{"formula": "clean (110) surface of tungsten", "case": "reaction SiMe3(NHSiMe3) → C6H18NSi2* + H* (by C-H scission; SiMe3(NHSiMe3) = hexamethyldisilazane), 1.13 nm² cell", "xc": "r2SCAN+rVV10", "atoms-in-molecules (AIM) charge of the reacting W atom at the transition state [e]": 0.14, "atoms-in-molecules (AIM) charge of the reacting C atom at the transition state [e]": -0.99, "atoms-in-molecules (AIM) charge of the reacting H atom at the transition state [e]": -0.10}